First-principles data

amorphous SiO2 surface with 4.1 OH groups per square nanometer, reaction O-H* + O-GeMe3* → (O)2GeMe2* + CH4 (later ligand exchange; following O-H* + GeMe4 → O-GeMe3* + CH4; the grafted Ge is bonded to one O of the surface), 1.45 nm² cell by HSE06-D3(BJ)//r2SCAN+rVV10 with a CCSD(T) cluster correction (remark: r2SCAN+rVV10 missed its lab check on barriers; one patch of a glass that a learned potential made) → barrier height ΔE‡ 2.41 eV, activation barrier for the reverse reaction, starting from the adsorbed products 2.74 eV
Pt in the symmetric tilt Σ3(112)/[1-10] GB of fcc Cu, one solute atom per 0.63 nm² by DFT (PBEsol) (remark: the same calculation in r2SCAN missed its lab check) → segregation energy at the most stable site, relative to a substitutional site in bulk Cu (negative = favorable segregation) -0.14 eV
polar orthorhombic (Pca21) HfO2 with Ca on 3.12% of the cation sites and W on 3.12% of the cation sites, stress-free, one quasi-random Hf30CaWO64 cell, single domain, axis 1 the long one and 3 along the polarization as counted from fluorite by DFT (LDA) (remark: not checked against measurements) → elastic stiffness C11 409 GPa, elastic stiffness C22 405 GPa, elastic stiffness C33 387 GPa, elastic stiffness C23 137 GPa, elastic stiffness C13 129 GPa, elastic stiffness C12 164 GPa
regular Ge-Ge bond with an additional F atom near the interface of GeO2 on Ge(001) after nitridation of the GeO2, 1.1 Å into the Ge from interface 2 by TASK (remark: one site in one model; the passivant doesn't stay bonded at the defect; the same calculation in HSE06 missed its lab check) → +1/-1 CTL with respect to the VBM of Ge 0.12 eV
the reaction CoCp2* → Co(cyclo[CCHCHCHCH])(Cp)* + H* on Co/Si-terminated CoSi(100) precovered with 10.2 H per nm², 1.56 nm² cell by rev-vdW-DF2 (remark: this method missed its lab check on clean surfaces' barriers; any barrier to entering the layer is left out) → TS energy vs. gas-phase reactant -0.78 eV
reaction N2H4* → 2 NH2* on Ir(211) precovered with 1.6 (MeCp) per nm², 1.82 nm² cell by RPBE//rev-vdW-DF2 → activation barrier relative to the adsorbed reactant 0.10 eV, reverse activation energy relative to the separately adsorbed products 2.64 eV
amorphous multicomponent oxide with In, Ga and Zn cations in a mole ratio of 2:3:1, In atom (bonded to 6 O; 2.76 Å from the defect) at interstitial H (charge +1; as a hydroxyl; nearest metals Ga at 2.4 Å, Ga at 2.5 Å, Ga at 2.6 Å, In at 2.8 Å and Zn at 2.8 Å) by HSE06 on r2SCAN geometries (remark: such values missed their lab check, which had only other elements; a learned potential made the glass) → indium-115 quadrupolar coupling C_Q -254 MHz
three-coordinated Si defect (2 × Si, 1 × O neighbors) near the interface of Si(001) with HfO2, 0.6 Å into the Si from interface 2, the lower (001) face of Si against HfO2, total charge 0, reaction: Si• + H2O → Si-OH + H by RPBE (remark: one path at one site in one model; the released atom ends up bonded, not free; not checked against measurements) → FS energy referenced to the separated reactants, neutral dangling bond and gas-phase H2O -0.12 eV
reaction Hf(MeCp)* → Hf(cyclo[C(CH2)CHCHCHCH])* + H* on Si-terminated HfSi(210) (axes b < c < a) by rev-vdW-DF2 (remark: this method puts whole depositions too far uphill) → energy of reaction with all species adsorbed separately 0.05 eV
amorphous multicomponent oxide with In, Ga and Zn cations in a mole ratio of 5:1:6, Zn atom (bonded to 4 O; 2.70 Å from the defect) at two interstitial H from a split H2 (charge 0; as one H on metal and a hydroxyl; the metals nearest to either H are Zn at 1.7 Å, Zn at 1.8 Å, In at 2.7 Å, Zn at 2.7 Å and Zn at 2.7 Å) by DFT (r2SCAN) (remark: such values missed their lab check; a learned potential made the glass) → ⁶⁷Zn quadrupole coupling constant (C_Q) 19.6 MHz, asymmetry ηQ of the quadrupole coupling tensor 0.28
amorphous In-Ga-Zn oxide (In:Ga:Zn = 1:3:6), O atom (bonded to 1 Ga and 2 Zn; 3.19 Å from the defect) at an O vacancy with one H 2.9 Å away (charge -1; as H on metal; the missing O was bonded to 1 Ga and 3 Zn; the metals nearest to the vacant site are Zn at 1.7 Å, Ga at 1.7 Å, Zn at 1.7 Å, Zn at 2.6 Å and Zn at 2.9 Å) by DFT (r2SCAN) (remark: not checked against measurements; a learned potential made the glass; metals trap two of the electrons, and in HSE06 such forms are almost never as stable as charge +1; without the cell's charged background, about 0.2 eV higher per unit of positive charge; with the core hole its sign may differ) → O 1s XPS binding energy shift (initial-state approximation) referenced to the mean of all O sites in the defect-free film -0.22 eV, O 1s binding energy shift without final-state effects, relative to the same atom in the absence of the defect 0.02 eV
monoclinic HfO2 (P21/c), (Si_Hf + W_Hf) complex, charge +2, atom: Si with 4 O at 1.64 to 1.72 Å, part of the defect by PBEsol ΔSCF on r2SCAN geometries (remark: such values missed their lab check; the frozen core may make Si's shifts 10 to 20% too large) → Si 2p core-level binding energy shift relative to substitutional Si on the Hf site in charge state 0 0.26 eV